W3TiRh2 [Fmm2]
functional: r²SCAN
formation energy: 0.01 eV per atom

KNaAu<sub>2</sub>Te<sub>2</sub> [P-3m1]
functional: GGA-PBEsol
formation energy: -0.56 eV per atom